Calculated properties

Compound & System & Method & Remark & Result \\
\hline
Ni (111)/Sr-terminated SrMoO3 (001) (cubic perovskite structure) & - & r2SCAN+rVV10 & this method failed its lab check & interfacial work of separation 1.36 J/m^2; work of adhesion (capped at twice the metal surface energy) 1.36 J/m^2; θ_c 117 deg \\
bismuth replacing silicon at the interface of C54 TiSi2(010) on Si(001) & 1.35×10¹⁴ per cm² & r2SCAN meta-GGA & the contact is strongly strained; an idealized interface; this method failed its lab check & substitutional impurity energy on the Si site in bulk C54-TiSi2, relative to the main interface site 1.17 eV \\
Ga2AsSb (110) with a CuGa2 overlayer & - & r2SCAN meta-GGA & - & areal energy density of the interface 0.61 J/m^2 \\
interface of KTa0.5Nb0.5O3 with K0.5Ag0.5NbO3, strained to SrTiO3 (001) & - & a dielectric-dependent hybrid+SOC & - & VBO (KTa0.5Nb0.5O3 − K0.5Ag0.5NbO3) -0.582 eV; calculated band gap of KTa0.5Nb0.5O3 3.378 eV; calculated band gap of K0.5Ag0.5NbO3 2.588 eV \\